When Pb3Si3C2 (P3m1) is calculated with MS2, the density of states within about 0.2 eV of the Fermi level is 0.376 states/eV per atom.
When SnTaBa2O6 (P4/mmm) is calculated with DFT-PBE, the density of states within about 0.2 eV of the Fermi level is 0.091 states/eV per atom.
We ran rVV10 on MoWS6 (Amm2) (+3% biaxial strain in the (001) plane) and found that its density of states within about 0.2 eV of the Fermi level is 0.281 states/eV per atom, its energy relative to the unstrained cell is 9.200 meV/atom and its mean in-plane stress, positive in tension is 1.851 GPa.
When HfPbNSb (P3m1) is calculated with LAK, the density of states within about 0.2 eV of the Fermi level is 0.398 states/eV per atom and the mean Fermi velocity is 8.725 10⁵ m/s.